We ran PBE on NiCo3Fe2O8 [#166] (remark: doubtful) and found that its average volume per atom is 9.9 Å^3/atom. We ran PET-OMAD-S (machine-learned potential) on the BSb (1 1 0) surface [#216] (5.5 Å thick) and found that its specific surface energy is 1.27 J/m^2. When ordered Ge0.5Si0.5O2 [#113] is calculated with PBE+D3(BJ), the theoretical lowest direct band-gap energy E_dir is 3.049 eV. We ran PET-OMat-S+D3(BJ) (machine-learned potential) on an ultrathin sheet of NbSeSBr2 [#2] (number of layers: 1) and found that its cleaving energy is 0.29 J/m^2.